Computed values

- tetragonal LaNiSi (space group I41md): DFT-r2SCAN shear modulus 34 GPa, Young's modulus 92 GPa
- scheelite-type BaMoO4 (space group I41/a): r2SCAN+rVV10 shear modulus 26 GPa, Young's modulus 70 GPa
- orthorhombic Ca2BiVO6 (space group Cmc21): DFT-r2SCAN shear modulus 32 GPa, Young's modulus 82 GPa
- LiInO2 (space group I41/amd): DFT-PBE shear modulus 50 GPa, Young's modulus 126 GPa